First-principles data

Calculations on a Ni substitutional on Zr (NiZr) in m-ZrO2 (charge +1, spin 1/2, about C1 symmetry, nucleus: Zr with 7 O at 2.03 to 2.47 Å, 2.47 Å from the atom with the most spin) with DD-PBE0 on HSE06 geometries (remark: not checked against measurements; a lower, rearranged state exists) yield a C_Q(⁹¹Zr) of -52.5 MHz.

With DD-PBE0 on HSE06 geometries, we obtain for a N–Si defect pair (NO–SiHf) in HfZrO4 in Pc, no. 7 (polar orthorhombic phase, Hf and Zr in alternate (001) planes, charge 0, spin 1/2, on the O site with 2 Hf and 1 Zr at a mean 2.11 Å, about C1 symmetry, nucleus: Zr with 6 O at 2.11 to 2.31 Å and 1 N at 2.32 Å, 2.32 Å from the atom with the most spin) (remark: this charge is never the stable one) a C_Q(⁹¹Zr) of -31.6 MHz and a site spin magnetisation (Voronoi-cell integration) of -0.007 electrons.

Calculations on N on O's site next to a vacancy of O in ZrSiO4 in I41/amd (charge +2, spin 1/2, about Cs symmetry, nucleus: Zr with 6 O at 2.05 to 2.33 Å and 1 N at 2.23 Å, 2.23 Å from the atom with the most spin) with PBEsol on HSE06 geometries yield a C_Q(⁹¹Zr) of -56.5 MHz and a site spin magnetisation (Voronoi-cell integration) of -0.008 electrons.